Calculations on a lattice N atom given an initial recoil energy in Si3N4 (silicon nitride) (β-Si3N4-type cell of 182 atoms at 0 K, single simulation with 17.2 eV transferred to an atom on a triad axis and bound to 3 Si atoms, momentum transfer ∥ [-0.01 0.26 -0.26 -1], 64° from the direction toward a bonded atom, along a line at a perpendicular distance of 1.5 Å from the N atom 2.4 Å in front) with r2SCAN (remark: not checked against measurements) yield an energy stored in the relaxed damage of 8.38 eV. With r2SCAN with semicore states, we obtain for an O atom (bonded to 1 In, 1 Ga and 1 Zn at 1.81 to 2.10 Å) (the higher in coupling of 2 such) in amorphous InGaZnO4 with a low mass density of 5.53 g cm⁻³ (defect-free, melt-quenched sample 1) (remark: such values missed their lab check; a learned potential made the glass) a quadrupole coupling C_Q of ¹⁷O of 5.04 MHz. Calculations on the reaction Mo((CH3)3CN)2(N(CH3)2)2(NH2)* → Mo((CH3)3CN)2(HN(CH3)2)(N(CH3)2)(NH)* on Mo/N-terminated β-Mo2N(001) with rev-vdW-DF2 (remark: this method missed its lab check; the program warned about an electronic state; a much lower path may exist) yield an activation barrier from the adsorbed reactant of 2.20 eV. With LAK on r2SCAN geometries, we obtain for an O atom (bonded to 4 In; 3.53 Å from the defect) at interstitial H (charge -1; as a hydroxyl; nearest metals Ga at 2.5 Å, Ga at 2.5 Å, In at 2.5 Å, In at 2.6 Å and In at 2.7 Å) in a-In-Ga-O (cation ratio In:Ga = 3:1) (remark: such values missed their lab check; a learned potential made the glass; metals trap two of the electrons, and in HSE06 such forms are almost never as stable as charge +1) a quadrupole coupling C_Q of ¹⁷O of 2.93 MHz. With RPBE, we obtain for PtCd (P4/mmm) (remark: not checked against measurements) a ballistic conductance per area (across the (001) plane) of 0.736 ×10¹⁵ S/m², a ballistic conductance per area (across the (100) plane) of 0.626 ×10¹⁵ S/m², a ballistic conductance per area (across the (110) plane) of 0.568 ×10¹⁵ S/m², a ballistic conductance per area (across the (101) plane) of 0.638 ×10¹⁵ S/m², a ballistic conductance per area (across the (111) plane) of 0.611 ×10¹⁵ S/m² and a ballistic conductance per area (mean over all planes) of 0.634 ×10¹⁵ S/m². With PBEsol, we obtain for wurtzite-type Al0.67Sc0.33N containing O at 12.5% of anion sites and charge-balancing cation vacancies at 4.17% of cation sites (0 GPa, Al30Sc16N42O6 quasirandom supercell, single configuration) (remark: the same calculation in r2SCAN+rVV10 missed its lab check) an optical permittivity perpendicular to c of 5.13 and an optical permittivity along c of 5.33. Calculations on Cl on S's site with added H near the interface of amorphous HfO2 on monolayer MoS2 (1.3 Å into the monolayer MoS2 from interface 1) with HSE06+D3(BJ) (remark: one site in one model) yield a net spin moment (charge state -1) of 1 μB and a largest Hirshfeld spin of one atom, on Mo (charge state -1) of 0.62 μB. Calculations on a pair of neutral Cu and Bi atoms in vacuum (spin treatment: unrestricted, state: lowest found) with scalar-relativistic r2SCAN yield an expectation value of S² (0.8 Å apart) of 0.00, an expectation value of S² (0.9 Å apart) of 0.00, an expectation value of S² (1 Å apart) of 0.00, an expectation value of S² (1.1 Å apart) of 2.01, an expectation value of S² (1.2 Å apart) of 2.01 and an expectation value of S² (1.3 Å apart) of 2.01. Calculations on gaseous CaBr2 (name: calcium dibromide) with B2GP-PLYP-D3(BJ)//ωB97X-D3(BJ) (remark: not checked against measurements) yield a vertical ionization energy of 9.92 eV, an adiabatic ionization energy of 9.16 eV, a vertical electron affinity of 0.93 eV, an adiabatic electron affinity of 1.17 eV and an anion vertical detachment energy of 1.41 eV. Calculations on a metal with a share of the trapped electrons at an O vacancy (charge 0) in a-Ga-Zn-O (cation ratio Ga:Zn = 1:5) with LAK ΔSCF on r2SCAN geometries (remark: not checked against measurements; a learned potential made the glass) yield a core-level Ga 2p binding-energy shift (relative to its element's mean in the defect-free film, mean over 4 sites where that is Ga) of -0.21 eV, a core-level Ga 2p binding-energy shift (relative to its element's mean in the defect-free film, lowest of 4 sites where that is Ga) of -0.80 eV, a core-level Ga 2p binding-energy shift (relative to its element's mean in the defect-free film, highest of 4 sites where that is Ga) of 0.07 eV, a scatter (1σ) of the core-level Ga 2p binding-energy shift (over 4 sites where that is Ga) of 0.41 eV, a core-level Zn 2p binding-energy shift (relative to its element's mean in the defect-free film, mean over 10 sites where that is Zn) of 0.28 eV and a core-level Zn 2p binding-energy shift (relative to its element's mean in the defect-free film, lowest of 10 sites where that is Zn) of -0.44 eV. Calculations on the reaction pyridine → C5H4N* + H* (by C-H scission) on clean (110) surface of tungsten (slab cell with a surface area of 1.13 nm²) with rev-vdW-DF2//r2SCAN+rVV10 (remark: r2SCAN+rVV10 missed its lab check on barriers) yield an activation barrier (from the adsorbed state) of 0.72 eV and a transition-state energy (relative to the separated reactants) of -2.16 eV. With r2SCAN with a full core hole, we obtain for an O atom (neighbours Zn at 2.00 Å (which has 5 O), In at 2.10 Å (4 O), In at 2.30 Å (5 O), In at 2.31 Å (5 O); 2.6 Å from the defect) at an O vacancy (charge 0; the missing O was bonded to 1 In, 1 Ga and 1 Zn; nearest metals Ga at 1.6 Å, Zn at 1.7 Å, In at 2.3 Å, In at 3.0 Å and Zn at 3.1 Å) in amorphous In-Ga-Zn-O (In:Ga:Zn = 4:2:3) (remark: such values missed their lab check; a learned potential made the glass) a shift of the onset of the O K-edge absorption (relative to the same atom without the defect) of -0.63 eV and a shift of the centroid of the O K-edge absorption (relative to the same atom without the defect) of -0.16 eV.